crystal, symmetry, case, measured, method, remark, calculated band gap [eV]
KGaTe2, I-42d, -, -, HSE, -, 2.18
phi-AgIn₂, I4/mcm, -, "band gap 0 eV (C16, a metal, no gap)", r2SCAN-L, -, 0.00
HfPd5, Cmmm, on the lattice of TiPd5, -, PBEsol+SOC, -, 0.00
8H-ZnS, P6₃mc, under biaxial strain of -1.2% in the (101̄0) plane, "unstrained ZnS (8H, P63mc): band gap 3.83 eV", r²SCAN, -, 2.75
ordered Sn₀.₅Ge₀.₅Se₀.₅Te₀.₅, R3m, under biaxial strain of -3% in the (0001) plane, -, GGA-PBEsol, -, 0.00
ordered LuTlS₀.₅Se₁.₅, P3m1, -, -, ωB97X, -, 5.33
NaLiSO4, I-4, -, -, SCAN0, -, 8.68
CaMg₂Zn₃, P4/mmm, -, -, r²SCAN, -, 0.00
ordered SrS₀.₅Te₀.₅, P4/mmm, -, -, HSE, -, 2.75
MoRu₂Ni₂, I4mm, -, -, HSE, -, 0.00
NiCu₂Si, I4/mmm, -, -, GGA-PBEsol, -, 0.00
ordered GeS₀.₂Se₀.₆Te₀.₂, R3m, 6 GPa, -, HSE, -, 0.35
ordered AlP₀.₂₅As₀.₅Sb₀.₂₅, I4̄2m, -, -, LDA, -, 1.10
Ge₃Si₂C, I4̄m2, under biaxial strain of +0.5% in the (001) plane, -, HSE, doubtful, 0.22
ordered LiMg₀.₅Cd₀.₅As, P4̄m2, same cell size and shape as Li₂MgCdP₂, -, HSE, -, 1.76
In₃Zn₂Sn, P4/mmm, same cell size and shape as Mg₃Zn₂Sn, -, optB86b-vdW, -, 0.00
AlB₄N₃P₂, R3m, -, -, GGA-PBEsol, doubtful: the gap is so narrow that the bands may be crossed or inverted, 0.11
Pd₂CuIn, I4/mmm, -, -, optB88-vdW, -, 0.00
NSe₂, Im3̄, -, -, B3LYP, -, 1.02
GaBP2, P-4m2, "+1% uniaxial strain along [001], other dimensions held", -, PBEsol+D3, -, 0.27
Ba4Cd2BiAsSb2, Pm, -, -, MS0, -, 0.46
Rb₂TeCl₄I₂, I4/mmm, 4.5 GPa, -, r²SCAN, -, 1.37
BeOsSn, I4mm, -, -, r²SCAN, doubtful: the gap is so narrow that the bands may be crossed or inverted, 0.12
Au₄Sn, I4/m, -, -, r2SCAN-L, -, 0.00